* low-density a-InGaZnO₄ (ρ = 5.24 g/cm³), O atom (bonded to 3 In and 1 Zn; 2.79 Å from the defect) at interstitial H (charge -1; as a hydroxyl; nearest metals Ga at 2.5 Å, In at 2.6 Å, In at 2.8 Å, In at 2.8 Å and In at 3.1 Å): HSE06 on r²SCAN geometries (remark: such values missed their lab check; a learned potential made the glass; metals trap two of the electrons, and in HSE06 such forms are almost never as stable as charge +1) nuclear quadrupole coupling constant C_Q of ¹⁷O 2.83 MHz